Computed values

| crystal | space group | case | method | result |
|---|---|---|---|---|
| (100)-oriented ZnHgCdTe3 surface | Imm2 | 9.0 Å thick | PET-OMAD-S+D3(BJ) (machine-learned potential) | E_surf 0.46 J m⁻² |
| C | Fmmm | ultrathin sheet, 4 layers thick | rev-vdW-DF2 | cleaving energy 0.38 J m⁻² |